Simulation summary

thiospinel Rh2CuS4 was studied in PBE, where its total magnetic moment per atom equals 0.00 μB/atom.
La5Ge3 (No. 193) was studied in r2SCAN, where its total magnetic moment per atom equals 0.17 μB/atom.
Within MS2, hexagonal Mn5Si3 (No. 193) is found to have a total magnetic moment per atom of 0.12 μB/atom.
Within PBE, monoclinic W18O49 is found to have a total magnetic moment per atom of 0.00 μB/atom.